According to TASK on r2SCAN geometries, Mo_Zn-doped MgZnO2 (Pmc2_1, 3.12% of Zn sites, 6.6×10^20 cm^-3) (ordered alloy, periodic array of neutral dopants, at the undoped r2SCAN lattice, site symmetry 1, no spin-orbit coupling) (remark: not checked against measurements; another form is close in energy, and other methods may prefer it; its carriers are neither clearly free nor bound) has a calculated mean energy of the lowest majority-spin Mo d level in the gap above the valence band edge of 2.32 eV, a calculated bottom of the lowest majority-spin Mo d level in the gap (above the valence band edge) of 2.32 eV, a calculated top of the lowest majority-spin Mo d level in the gap above the valence band edge of 2.32 eV, an occupancy of the lowest-lying majority-spin Mo d gap state of 100 % and a share on Mo of the lowest majority-spin Mo d level in the gap of 80 %.